{"formula": "GeO4Sn", "sg": "P21/c, No. 14", "case": "under biaxial strain of +0.8% in the (001) plane", "xc": "rigid-ion Morse (force field)", "energy relative to the unstrained cell [meV/atom]": 2.141, "mean in-plane stress, positive in tension [GPa]": 4.207}
{"formula": "BaNi8Sn2Zr", "sg": "Cmmm, No. 65", "case": "-2.25% axial strain in the [100] direction", "xc": "MACE-MPA-0 (machine-learned potential)", "energy relative to the unstrained cell [meV/atom]": 3.030, "uniaxial stress, positive in tension [GPa]": -2.764}
{"formula": "NbO10Ta2V", "sg": "Pm, No. 6", "case": "(100) biaxial strain, ε_∥ = +2%, ε_⊥ = 0", "xc": "PET-OMat-S (machine-learned potential)", "energy relative to the unstrained cell [meV/atom]": 14.94, "mean in-plane stress, positive in tension [GPa]": 8.283}
{"formula": "GeSeSn2Te2", "sg": "P-3m1, No. 164", "case": "under biaxial strain of +1.6% in the (0001) plane", "xc": "GGA-PBE", "remark": "doubtful", "energy relative to the unstrained cell [meV/atom]": 2.502}